Calculated properties

Si substituting for Al (next to 8 Al, 1 Mo, 1 Ti and 2 W) in TiWMoAl9 (Fmm2) (1 in 27) was studied in rev-vdW-DF2, where its DOS within ~0.4 eV of E_F equals 0.383 states/eV per atom.
Au substituting for Mo in gamma-MoC (P-6m2) (1 in 18) was studied in r²SCAN, where its unit-cell parameter a equals 2.923 angstrom, its c-axis length equals 2.821 angstrom, its average nearest-neighbor distance at the 6-coordinate dopant site equals 2.342 angstrom and its change in average atomic volume equals 0.935 %.
Within r²SCAN+D3(BJ), Na2TeI6 (R-3, no. 148) (remark: doubtful) is found to have a directionally averaged hole effective mass (harmonic mean) of 1.385 m_e.
Within PBEsol, Pd2P (Cmc21) is found to have an elastic-constant Debye temperature T_D of 276.5 K.
Within r²SCAN, Mo9Ti2Hf (Immm, no. 71) is found to have a transverse wave speed c_T in a polycrystalline solid of 2.940 km/s and an elastic-constant Debye temperature T_D of 389.6 K.
Y4AsP2Sb (Cmmm, no. 65) was studied in MS-B86bl, where its DOS within ~0.4 eV of E_F equals 0.113 states/eV per atom.
Within WC, Sn substituting for Ga in GaVO4 (Cmcm) (1 in 6) is found to have a calculated width of the largest electronic gap close to E_F of 2.740 eV and a calculated energy gap between occupied and unoccupied states of 0.052 eV.
In3AlSb3As (Pm) was studied in PBEsol, where its ω_max(Γ) of the simulation cell equals 307.4 cm^-1 and its mixing enthalpy with respect to Amm2 In3AlSb4 and Amm2 In3AlAs4 equals 16.23 meV/atom.
Within HSE06+D3, a sheet of RuSe2 (C2/m) (1 layer) is found to have an average distance from each atom to its closest neighbor of 2.391 angstrom, a thickness t measured between outermost atomic centres of 3.308 angstrom, a unit-cell parameter a of 3.532 angstrom and a lattice parameter b of 5.659 angstrom.
Within LDA, Au2Sr2Sb (P4/mbm, no. 127) is found to have a calculated electronic band gap of 0.0 eV.
Within rVV10, Al substituting for In in Bi2Te3-type In2Te3 (R-3m) (1 in 14) is found to have a unit-cell parameter a of 4.367 angstrom, a c-axis length of 29.01 angstrom, an average nearest-neighbor distance at the 6-coordinate dopant site of 2.909 angstrom and a change in average atomic volume of -0.808 %.
A (110) slab of Ti3HfC2N2 (P4mm, no. 99) (6.5 Å thin film) was studied in HISS, where its calculated electronic band gap equals 0.0 eV.
Within PBEsol, a slab cut parallel to the (100) plane of Zn8Ir (≈8-Å-thick layer, film plane {110} in the underlying cubic frame, outermost Zn exchanged for Cd) is found to have a WF of 4.0 eV.
Cl replacing S (ClS) (next to 3 Sn) in Sn3ZrS4Se4 (C2/m, no. 12) (1 of 8 replaced) was studied in r²SCAN, where its energy of substitution equals -0.7 eV.
The (110) surface of CrPd4 (I4/m) (4.3 Å film) was studied in HISS (remark: not the ground state), where its magnetic moment per atom equals 0.8 μ_B/atom.
Within optB86b-vdW, a (001) film of GeTe2 (about 12 Å thick) is found to have an ionization potential (IP) of 5.2 eV.
A (110) slab of RhRu4Sc5 (P4/mmm, no. 123) (6.7 Å thin film) was studied in optB88-vdW (remark: doubtful: it includes the strain energy of another functional's geometry), where its surface energy equals 2.1 J/m^2.
Within HSE06, Cu8Ge (I4/mmm) is found to have a DOS within ~0.4 eV of E_F of 0.238 states/eV per atom.
A neutral S-site vacancy (VS) (next to 3 Mn) in SnMn2S6 (C2/m, no. 12) (supercell size: 27 atoms) was studied in r²SCAN+rVV10, where its mean outward relaxation of the nearest neighbours around the defect equals 0.152 angstrom and its greatest distance moved by any host atom equals 0.172 angstrom.
The neutral H interstitial (H(i)) in Zn4HgS5 (I-4, no. 82) (relative to the pure elements, supercell of 30 atoms) was studied in TM (remark: doubtful: it includes the strain energy of another functional's geometry), where its formation energy E_f equals 1.8 eV.
Within HISS, the neutral H interstitial (H(i)) in Ga2PtZr2 (P4/mbm, no. 127) (supercell size: 30 atoms) is found to have a DOS within ~0.4 eV of E_F of 0.212 states/eV per atom.
MgSrSe2 (R-3m, no. 166) was studied in r²SCAN+SOC, where its heat of formation equals -1.9 eV per atom.
Within r²SCAN, the (100) surface of SrCaAg (I4mm) (9.5 Å film) is found to have a DOS within ~0.2 eV of E_F of 0.822 states/eV per atom.
Within HSE06, a (100) slab of Nb2MgS4 (Pnnm, no. 58) (14.3 Å thin film) (remark: doubtful: the run may have ended in a false, metastable or unconverged electronic or spin state) is found to have a CBM depth below vacuum of 4.5 eV.
Within MACE-MPA-0 (machine-learned potential), TiSn2Te5Se (Cm, no. 8) (remark: doubtful: it includes the strain energy of another functional's geometry) is found to have a heat of formation of -0.4 eV per atom.
When bulk AlP (F-43m) is measured, the band gap is 2.52 eV (0 K, indirect). Within MGGAC, a (10-10) slab of NiAs-type aluminium phosphide (9.3 Å thin film) is found to have a calculated electronic band gap of 0.0 eV.
The (11-20) surface of Ca2Cu2PAs (P-6m2) (4.1 Å film) was studied in BEEF-vdW, where its calculated electronic band gap equals 0.7 eV.
Re2Zr13Te12 (I4, no. 79) (intermediate defect pair) was studied in PBEsol, where its DOS within ~0.4 eV of E_F equals 0.563 states/eV per atom and its defect–defect interaction energy (negative if attractive) equals 0.004 eV.
A (001) film of Fe2Pd8Au (about 12 Å thick (on the ordered crystal's own axes), with Cu for the outermost Pd) was studied in PBEsol, where its DOS within ~0.2 eV of E_F equals 0.684 states/eV per atom, its spin polarization ratio near the Fermi energy equals -51.06 % and its largest local spin magnetic moment μ_spin equals 3.353 μB.
Within r²SCAN, a (100) slab of NiCo3 (Pmmn, no. 59) (4.0 Å thin film) is found to have a DOS within ~0.2 eV of E_F of 0.728 states/eV per atom, a spin polarization ratio near the Fermi energy of -66.88 % and a largest local spin magnetic moment μ_spin of 1.938 μB.
As measured, YbB6 (Pm-3m) has a work function of 3.13 eV (Richardson constant 2.5 A/cm2K2). A (110) slab of ytterbium hexaboride (Pm-3m, no. 221) (8.7 Å thin film) was studied in PBEsol, where its WF equals 5.2 eV.
Within PET-OMAD-S (machine-learned potential), InPt4 (I4/m, no. 87) is found to have an elastic constant C44 of 57.98 GPa, a VRH Poisson's ratio of 0.396, a v_L (polycrystal) of 3.828 km/s, a transverse wave speed c_T in a polycrystalline solid of 1.591 km/s and an elastic-constant Debye temperature T_D of 213.5 K.